DFT results

AlRu (Pm-3m), Rh impurity, chemical potentials bounded by the elemental phases or spontaneous vacancy formation, competing compounds not considered | PBEsol on r2SCAN geometries (remark: the same calculation in r2SCAN missed its lab check; this route is in doubt) | activation energy for Al-vacancy-mediated diffusion at equilibrium under Ru-rich conditions, referenced to the most stable site: 7.60 eV | equilibrium activation energy for diffusion by the Al vacancy mechanism, relative to its most stable site (Al-rich limit): 11.36 eV